| crystal | symmetry | system | observed | theory | result |
|---|---|---|---|---|---|
| Al4Li3RbH4 | Pm | - | - | HSE06 | theoretical direct band gap 0.906 eV |
| B2SbAs | Cm | +3% uniaxial strain along [100] | - | HSE12s | theoretical direct band gap 1.051 eV; hole eff. mass (directional harmonic avg.) 0.276 m_0 |
| orthorhombic Bi2Se3 | Pnma | - | Bi2Se3 (tetradymite, R-3m): band gap = 0.27 eV (298 K) | PBE0-1/3 | theoretical direct band gap 2.636 eV |
| UK2O4 | I4/mmm | +2% biaxial strain in the (100) plane | - | DSH | theoretical direct band gap 6.269 eV |
| AlB4P3As2 | R3m | - | - | SCAN | theoretical direct band gap 1.988 eV |
| LaTaO4 | Pbca | -2.4% biaxial strain in the (001) plane | - | DD-r2SCANH | theoretical direct band gap 5.002 eV |
| Na3Ba3P2Bi | P-62m | at 3 GPa | - | LDA | theoretical direct band gap 0.565 eV |
| ordered Ga0.25In0.75N | Imm2 | - | - | r²SCAN | theoretical direct band gap 0.529 eV |
| Rb2GeBr2I2 | I4/mmm | +2% biaxial strain in the (001) plane | - | HSE06 | theoretical direct band gap 1.897 eV; hole eff. mass (directional harmonic avg.) 0.263 m_0; energy relative to the unstrained structure 3.812 meV atom⁻¹; mean in-plane normal stress in the tension-positive convention 0.728 GPa |
| InAl2Sb3 | Imm2 | +0.75% shear strain between [010] and [100] | - | LDA | theoretical direct band gap 0.960 eV |
| Ag2O3 | Fdd2 | -1% biaxial strain in the (100) plane | - | PBEsol | theoretical direct band gap 0.646 eV |
| Al4Se4TeS | Pmm2 | - | - | r²SCAN | theoretical direct band gap 2.946 eV |